compound  system  functional  remark  result
bare Pt(111)  one impact of a neutral 6.8 eV Xe atom, incident at 30° from the normal, on a line that passes 2.00 Å from Pt at the top and 1.15 Å from Pt at the top, slab at 0 K, depths below the host's highest atom, negative above it  r2SCAN molecular dynamics  one trajectory, not a mean  kinetic energy of the projectile at t = 160.7 fs 2.44 eV; kinetic energy of the projectile at t = 190.7 fs 2.91 eV; kinetic energy of the projectile at t = 220.7 fs 3.01 eV; kinetic energy of the projectile at t = 280.7 fs 2.95 eV; kinetic energy of the projectile at t = 310.7 fs 2.92 eV
free-standing 2H-WS₂ monolayer with Ru at the S site  -  rev-vdW-DF2  not checked against measurements  formation energy when neutral (from hcp Ru and α-S) 5.12 eV
reaction of SiF₃-NHSiH₃ (Si3N4 cluster model) with two HF in water to break the Si–N bond  reactants plus 3 explicit H2O, preformed etchant complex conc. 1 M, associative mechanism  ωB97M-V/C-PCM//B3LYP-D4  this method missed its lab check  ΔG(separated reactants → reactant complex) at 25 °C 37.2 kJ mol⁻¹; ΔG‡(TS1) vs. separated reactants (Si–F formation + H transfer, 25 °C) 43.5 kJ mol⁻¹; Gibbs free energy at 25 °C of adduct intermediate Int1 referenced to the infinitely separated reactants 22.6 kJ mol⁻¹; Gibbs energy ΔG of the 2nd intermediate (addition complex) relative to the infinitely separated reactants at 25 °C -15.7 kJ mol⁻¹; relative Gibbs energy of TS3 at 25 °C (Si-F bond formation and H transfer, separated reactants = 0) -4.2 kJ mol⁻¹; free energy of adduct intermediate IM3 with respect to the isolated reactants at 25 °C -52.6 kJ mol⁻¹
amorphous Ta₂O₅ film surface with an areal OH density of 4.7/nm²  reaction Hf(NEtMe)4 → Hf(NEtMe)3* + NEtMe* (Hf(NEtMe)4 = tetrakis(ethylmethylamido)hafnium), 1.27 nm² supercell  optB88-vdW//r2SCAN+rVV10  r2SCAN+rVV10 missed its lab check on barriers; one patch of a glass that a learned potential made; other bonds change too; the slab has a lower form  saddle-point energy relative to the isolated reactants -1.56 eV